Calculated properties

Formula, System, Functional, Integrated spin magnetization in the atom's Voronoi volume [electrons]
monoclinic HfO2, "substitutional carbon on the oxygen site complexed with substitutional lanthanum on the hafnium site, charge -2, spin 1/2, on the O site with 4 Hf at a mean 2.20 Å, about C1 symmetry, nucleus: O with 4 Hf at 2.09 to 2.34 Å, 2.65 Å from the atom with the most spin", r2SCAN on HSE06 geometries, 0.033